Compound  System  Method  Remark  Core-electron binding energy shift ΔCEBE of Zn 2p from the Zn mean in the defect-free film [eV]
a-InGaZnO4 at a low density of 5.24 g/cm³  Zn atom (neighbours O at 1.96, 1.97, 2.15 and 2.44 Å; H at 1.68 Å; nearest metal Zn at 2.50 Å; 1.68 Å from the defect) at interstitial H (charge -1; as H on metal; nearest metals Zn at 1.7 Å, Zn at 1.8 Å, Zn at 2.9 Å, In at 3.0 Å and Ga at 3.6 Å)  r2SCAN ΔSCF  not checked against measurements; a learned potential made the glass; usually not the lowest form at this charge; includes a lasting rearrangement of the glass; without the cell's charged background, about 0.2 eV higher per unit of positive charge  0.13